Computed values

With PBEsol ΔSCF on r2SCAN+rVV10 geometries, we obtain for an N atom (bonded to H and 2 Si, and to Hf of the surface) of intact adsorbed SiMe3(NHSiMe3) on bare monoclinic HfO2(-111) (coverage 0.76 per nm²) (remark: not checked against measurements; at best metastable, as a reacted form is lower) a core-level N 1s binding-energy shift (relative to N bonded to H and 2 Si in gaseous SiMe3(NHSiMe3)) of 0.57 eV.
Calculations on single Ca atom on a freestanding h-BN sheet, one layer thick, with one N atom removed with rev-vdW-DF2 on r2SCAN+rVV10 geometries (remark: the same calculation in r2SCAN+rVV10 missed its lab check) yield an E<sub>bind</sub> at the most favourable binding site, free-atom reference, positive when bound of 1.38 eV, a transition-state energy for penetration relative to the free atom of 2.28 eV, a ΔE<sub>min</sub> (ref. adatom on pristine sheet) of -1.17 eV and an energy of the penetration transition state referenced to the adatom on the pristine sheet of 2.48 eV.
Calculations on gaseous Mo(iPrCp) (name: (isopropylcyclopentadienyl)molybdenum) with ωB97M-V//ωB97X-D3(BJ) yield an energy change on relaxation and rearrangement of the cation after vertical ionization of -0.52 eV and an E(anion, optimized) − E(anion, neutral geometry) of -0.16 eV.
With HSE06, we obtain for tetragonal (P42/nmc) HfO2 with Ce on 12.5% of the cation sites, with the dopants filling adjacent cation planes in turn, normal to the polar phase's c axis (stress-free, Hf28Ce4O64 cell) (remark: not checked against measurements; the tetragonal cell is distorted, and is tetragonal only on average) a shortest axis of the pseudocubic unit cell of 5.133 Å, a b<sub>pc</sub> (a<sub>pc</sub> ≤ b<sub>pc</sub> ≤ c<sub>pc</sub>) of 5.141 Å and a largest pseudocubic lattice parameter of 5.172 Å.
Calculations on the reaction O-H* + SiMe3(NEt2) → O-SiMe2(NEt2)* + CH4 (first ligand exchange) on amorphous SiO2 with 4.1 OH per nm² (1.45 nm² cell) with RPBE//r2SCAN+rVV10 (remark: not checked against measurements; one patch of a glass that a learned potential made) yield an E<sub>ads</sub> before reaction (negative = bound) of 0.09 eV, an energy change on going from the separated reactants to the separated products of -1.13 eV, an E<sub>rxn</sub> at the most stable site found (separated products vs. separated reactants) of -1.14 eV, an energy of the adsorbed products relative to the separated reactants, before desorption of -1.01 eV and a ΔE<sub>des</sub> of the gaseous product of -0.12 eV.
Calculations on w-AlN:Y with Y at 16.7% of cation sites ((0001) film, -1% biaxial strain, one Al<sub>40</sub>Y<sub>8</sub>N<sub>48</sub> SQS, lowest-barrier unconstrained switching path found, 48 f.u.) with LDA (remark: not checked against measurements) yield an energy barrier for polarization reversal of 64.4 meV per formula unit.
Calculations on the reaction Ta(N(CH3)2)3N* → Ta(N(CH3)2)2N* + N(CH3)2* on N-terminated ε-TaN(10-11) with optB88-vdW//rev-vdW-DF2 (remark: the same calculation in rev-vdW-DF2 missed its lab check) yield an activation barrier relative to the adsorbed reactant of 0.26 eV.
With harmonic transition-state theory on optB88-vdW//rev-vdW-DF2, we obtain for SiH<sub>2</sub>Cl<sub>2</sub>* -> SiHCl<sub>2</sub>* + H* on IrSi(011) with Si termination, in the b < a < c setting (remark: the same calculation in rev-vdW-DF2 missed its lab check on barriers) a log10(k<sub>f</sub>/s⁻¹) at 200 °C of 11.3, a log10(k<sub>f</sub>/s⁻¹) at 300 °C of 11.5, a log10(k<sub>f</sub>/s⁻¹) at 400 °C of 11.6, a 300 °C reverse rate constant per site at unit coverages, log10(k/s⁻¹) of 0.0 and a log10 of the reactive sticking coefficient at 300 °C of -0.6.
With r2SCAN+rVV10//rev-vdW-DF2, we obtain for an adlayer of dmbd on Ru(0001) (1.02 nm² cell, dmbd: 2,3-dimethylbutadiene) (remark: not checked against measurements; a forced packing, past saturation) a mean adsorption energy per adsorbate at 3.9 per nm² (negative values mean binding) of -1.11 eV.
Calculations on the gas-phase reaction Si(iBu)4 → Si(iBu)3 + iBu with a collision-limit estimate on ωB97M(2)//PBE0-D3(BJ) (remark: not checked against measurements) yield an upper bound on log10(k∞/s⁻¹) at 200 °C of -19.3, an upper bound on log10(k∞/s⁻¹) at 300 °C of -12.1 and an upper bound on log10(k∞/s⁻¹) at 400 °C of -7.0.
Calculations on the surface reaction C<sub>2</sub>H<sub>2</sub>(a) → CHC(a) + H(a) on the Si termination of hexagonal MoSi<sub>2</sub>(10-11) with optB88-vdW//rev-vdW-DF2 (remark: not checked against measurements) yield a Δ<sub>r</sub>E for separately adsorbed species of 0.10 eV.
With ωB97M-V//ωB97X-D3(BJ), we obtain for the reaction ZnCl(NiPr<sub>2</sub>)(g) + e⁻ → ZnCl(g) + NiPr<sub>2</sub>⁻(g) (remark: not checked against measurements) a 0 K thermochemical limit for the reaction of 2.29 eV.
With r2SCAN, we obtain for a Zn atom (neighbours O at 1.88, 1.91 and 2.00 Å; nearest metal Zn at 3.10 Å; 2.26 Å from the defect) at an O vacancy (charge +2; the missing O was bonded to 1 Ga and 2 Zn; nearest metals Zn at 2.3 Å, Ga at 2.3 Å, Ga at 3.0 Å, Zn at 3.2 Å and Ga at 3.8 Å) in InGaZnO<sub>4</sub> (amorphous, low density, 5.53 g/cm³) (remark: such values missed their lab check; a learned potential made the glass; includes a lasting rearrangement of the glass) a ⁶⁷Zn quadrupolar coupling constant C_Q of 44.4 MHz and an EFG asymmetry parameter η of 0.78.
Calculations on Sn on Ga's site in wurtzite GaN (P63mc) (charge +1, no free-carrier scattering, 1e20 defects/cm³) with r2SCAN + T-matrix and Boltzmann transport (remark: this method missed its lab check on dopants that give free carriers; the defect's scattering is probably a little low) yield a mean phonon-defect scattering rate τ⁻¹ at 1 THz from the force-constant perturbation V<sub>K</sub> alone of 0.0052 ns⁻¹, a mean phonon-defect scattering rate τ⁻¹ at 1.5 THz from the force-constant perturbation V<sub>K</sub> alone of 0.033 ns⁻¹, a mean phonon-defect scattering rate τ⁻¹ at 2 THz from the force-constant perturbation V<sub>K</sub> alone of 0.12 ns⁻¹, a mean phonon-defect scattering rate τ⁻¹ at 3 THz from the force-constant perturbation V<sub>K</sub> alone of 0.84 ns⁻¹, a mean phonon-defect scattering rate τ⁻¹ at 4 THz from the force-constant perturbation V<sub>K</sub> alone of 7.2 ns⁻¹ and a mean phonon-defect scattering rate τ⁻¹ at 6 THz from the force-constant perturbation V<sub>K</sub> alone of 9.8 ns⁻¹.
Calculations on oxidative attack by H<sub>2</sub>O<sub>2</sub> on the Ge–H bond of GeH<sub>3</sub>-H in water (single-step oxidation in 1 M etchant, 3 extra water molecules treated explicitly) with ωB97M-V/SMD//B3LYP-D4 (remark: this method missed its lab check; probably too high, as this functional overestimates saddles with a long O-O bond) yield an electronic energy of the transition state relative to the separated reactants (Ge-O forms, H-O forms, Ge-H breaks, O-O breaks and 4 H transfers) of 143.0 kJ/mol.
With a collision-limit estimate on CCSD(T)//PBE0-D3(BJ) with Lindemann falloff, we obtain for the gas-phase reaction Si(CH3)3(N(C(CH3)(NCH3))(CH3)) → Si(CH3)3(N(C(CH3)(N))(CH3)) + CH3 (remark: not checked against measurements) a decadic logarithm of the maximum rate coefficient in s⁻¹ at 300 °C in 100 Pa of N<sub>2</sub> of -10.0.
With rev-vdW-DF2, we obtain for a substitutional Sc atom in the top layer of Ir(111) (remark: this method missed its lab check on pure metals) a formation energy of substitutional Sc on the Ir site (referenced to the elemental solids) of -2.82 eV and an energy of the impurity at this site relative to the same kind of site 4.4 Å deep (negative means more stable here) of -0.71 eV.
Calculations on the gas-phase dissociative ionization e⁻ + GaClBr → GaBr⁺ + Cl + 2 e⁻ with r2SCAN-D4//ωB97X-D3(BJ) (remark: not checked against measurements) yield a 0 K thermochemical limit for the reaction of 11.84 eV.
Calculations on a Zr atom (bonded to 4 Cl and H) of intact adsorbed ZrCl4 on hydrogen-passivated Si(100)-2×1 surface with a single H on every dimer atom (θ = 0.85 nm⁻²) with r2SCAN ΔSCF on r2SCAN+rVV10 geometries (remark: not checked against measurements; less sure, as electrons probably drifted into a level that the hole pulls down; less sure for a transition metal in a compound) yield a zirconium 3d5/2 core-electron binding energy shift (ΔCEBE) from Zr bonded to 4 Cl in gaseous ZrCl<sub>4</sub> of -1.85 eV and a screening contribution to the Zr 3d5/2 binding energy shift with respect to Zr bound to 4 Cl atoms in gaseous ZrCl<sub>4</sub> of -1.53 eV.
With transition-state theory on r2SCAN+rVV10, we obtain for isopropoxodimethylaluminium adsorbed on a full inhibitor layer of acetic acid (bound by AcOH + OH* → C2H3O2* + H2O; 5.4 per nm²), less one molecule per cell, on amorphous Al2O3 with 7.2 OH per nm² (1.11 nm² cell) (remark: not checked against measurements; one patch of a glass that a learned potential made; the reference layer relaxed to a lower form; the slab has a lower form; with estimated vibrations) an Arrhenius E<sub>a</sub> for molecular desorption at 250 °C of 1.65 eV, a log10(A<sub>des</sub> / s⁻¹) for molecular desorption at 250 °C of 21.5, a log10 of the rate constant for non-dissociative desorption in s⁻¹ at 150 °C of 1.8, a log10 of the rate constant for non-dissociative desorption in s⁻¹ at 250 °C of 5.6 and a log10 of the rate constant for non-dissociative desorption in s⁻¹ at 350 °C of 8.1.
With HSE06, we obtain for interstitial Ta in zinc-blende InP (F-43m) (with the pure elements as reservoirs) (remark: a lower state may be missing; a hybrid suits this metal reservoir poorly; not checked against measurements) a defect formation energy E^f for a mid-gap Fermi level of 3.67 eV, a q minimizing the formation energy E<sub>f</sub>(q) at E<sub>F</sub> = E<sub>g</sub>/2 above the VBM of 2 e, a defect formation energy at the valence band maximum (q = +4) of 1.00 eV, a defect formation energy at the valence band maximum (q = +3) of 1.62 eV, a defect formation energy at the valence band maximum (q = +2) of 2.25 eV and a defect formation energy at the valence band maximum (q = +1) of 3.56 eV.
Calculations on the reaction [C5H7O2]* + Hf(OtBu)4 → OtBu* + [C5H7O2]Hf(OtBu)3 (Hf(OtBu)4 = tetrakis(tert-butoxo)hafnium) at a full inhibitor layer of acetylacetone (enol) (bound by Hacac + NH2* → C5H7O2* + NH3; 3.4 per nm²), less one molecule per cell, on amorphous Si3N4 with 4.3 NH2 and 4.3 NH per nm² (1.16 nm² cell, gas at 10 Pa) with transition-state theory on optB88-vdW//r2SCAN+rVV10 (remark: not checked against measurements; crowded by its periodic images; from a constrained structure, not a true saddle; its edge-sharing tetrahedra may be unusually reactive; one patch of a glass that a learned potential made; the slab has a lower form; with estimated vibrations) yield a lg(k/s⁻¹) for the reaction starting from the adsorbed state, 250 °C of -33.5.
With rev-vdW-DF2, we obtain for the reaction BHCl2* → BCl2* + H* on Rh(111) a B-H separation at the saddle point for the dissociating bond of 1.82 Å, a magnitude of the imaginary frequency at the transition state in the rigid-slab approximation of 346 1/cm, a net QTAIM charge on the adsorbate in the transition state of -0.13 e and a zero-point energy correction to the forward activation energy of -0.06 eV.
With r2SCAN+rVV10, we obtain for an isolated slab with 5 metal-atom layers built from bulk ferroelectric Pca21 Hf<sub>0.5</sub>Zr<sub>0.5</sub>O<sub>2</sub> in the (111) orientation (polar axis along c, alternating Hf and Zr planes, 6 H<sub>2</sub>O adsorbed per 45 Å² surface cell on each side) (remark: not checked against measurements) an average Bader charge on the cations of cation plane 1, counting from the surface with positive polarization charge of 2.67 e, an average Bader charge on the cations of cation plane 2, counting from the surface with positive polarization charge of 2.67 e, an average Bader charge on the cations of cation plane 3, counting from the surface with positive polarization charge of 2.67 e, an average Bader charge on the cations of cation plane 4, counting from the surface with positive polarization charge of 2.67 e and an average Bader charge on the cations of cation plane 5, counting from the surface with positive polarization charge of 2.68 e.